orthorhombic molybdic anhydride, Mo-site Mn, 12.5% Mn by r2SCAN+rVV10 -> net spin magnetisation per cell 1 μ_B, maximum local spin moment 0.787 μ_B
wolframite indium orthotantalate, Ta-site Ge, 1 in 4 by PBEsol+SOC -> net spin magnetisation per cell 0.999 μ_B, maximum local spin moment 0.261 μ_B, maximum absolute site-resolved orbital moment m_orb 0.001 μ_B
Al2In3P3Sb2 [Cm, No. 8], neutral P vacancy defect (next to 1 Al and 3 In), 30-atom cell by B1WC (remark: doubtful) -> net spin magnetisation per cell 0.500 μ_B, maximum local spin moment 0.111 μ_B
KIBr2 [R-3m, No. 166], Br-site Te, 1 in 14 by r2SCAN+rVV10 -> net spin magnetisation per cell 1 μ_B, maximum local spin moment 0.420 μ_B
Zn2Cd4S5Te [P1, No. 1], S-site Sb (site 5 of 5), 1 in 10 by HLE16 (remark: doubtful) -> net spin magnetisation per cell 1 μ_B, maximum local spin moment 0.288 μ_B
NbTi2Cr2N5 [I4mm, No. 107], neutral Cr vacancy defect (site 2 of 2), 50-atom cell by GGA-PBEsol (remark: not the ground state; doubtful) -> net spin magnetisation per cell 19.32 μ_B
Al3Ga2In3P8 [Cm, No. 8], Ga-site Hg (site 1 of 2), 1 in 4 by GGA-PBEsol (remark: doubtful) -> net spin magnetisation per cell 0.330 μ_B, maximum local spin moment 0.084 μ_B
ZnTe [P6422], Zr substituting for Zn, 1 in 12 by vdW-DF-cx (remark: doubtful: the moment doesn't fit the electron count, so bands are partly filled on this k-mesh) -> net spin magnetisation per cell 1.555 μ_B, maximum local spin moment 0.767 μ_B
lead scandium tantalum oxide (Pb2ScTaO6) [Pmm2, No. 25], O-site Cl (site 3 of 5), 16.7% Cl by r²SCAN -> net spin magnetisation per cell 0.906 μ_B, maximum local spin moment 0.163 μ_B
zinc molybdenum oxide (ZnMoO4), Zn-site Li in a sheet, 1 in 6 by HSE (remark: doubtful) -> net spin magnetisation per cell 1 μ_B
RuYKH6 [F-43m, No. 216], neutral Y on the Ru site, 72-atom cell by vdW-DF-C09 -> net spin magnetisation per cell 1 μ_B, maximum local spin moment 0.379 μ_B
SrRu2O6 [P-31m], In substituting for Ru, 16.7% In by MS1 (remark: doubtful: the moment doesn't fit the electron count, so bands are partly filled on this k-mesh) -> net spin magnetisation per cell 1.121 μ_B, maximum local spin moment 1.632 μ_B
stannite Cu2CdGeSe4 [I-42m], As substituting for Ge, 1 in 5 by GGA-PBEsol (remark: doubtful: the moment doesn't fit the electron count, so bands are partly filled on this k-mesh) -> net spin magnetisation per cell 0.888 μ_B, maximum local spin moment 0.077 μ_B
BeCsBr3 [Cmc21, No. 36], Br-site Se (next to 2 Be), 1 in 18 by GAM -> net spin magnetisation per cell 0.999 μ_B, maximum local spin moment 0.456 μ_B
GaCuBr4 [I-4, No. 82], Ga-site Sn, 12.5% Sn by r²SCAN -> net spin magnetisation per cell 1 μ_B, maximum local spin moment 0.159 μ_B
Al5PAs2Sb2 [R3m], neutral Al vacancy (site 4 of 5), 70-atom cell by GGA-PBEsol (remark: doubtful: the moment doesn't fit the electron count, so bands are partly filled on this k-mesh) -> net spin magnetisation per cell 0.751 μ_B, maximum local spin moment 0.153 μ_B